{"compound": "ZnInGaO4", "space_group": "R3m", "system": "V on In's site, ordered model, charge +2", "method": "HSE06", "remark": "its small supercell probably lowers the symmetry", "on-site force constant of V along the softest direction [eV/Å²]": 22.1, "V self-force constant in the principal direction of intermediate stiffness [eV/Å²]": 30.8, "maximum principal value of the onsite force-constant tensor Φii of the vanadium atom [eV/Å²]": 31.1}